First-principles data

Q: What does B3LYP give for a N substitutional on O (NO) (site 8 of 8) in monoclinic ordered Hf₀.₅Ti₀.₅SiO₄ (Pm, No. 6) (1 of 32 replaced)?
A: The calculated maximum gap around the Fermi energy is 3.131 eV, the calculated E_gap (HOMO-LUMO) is 3.131 eV, the cell spin magnetic moment is 1 μB and the highest spin moment of any atom is 0.681 μB.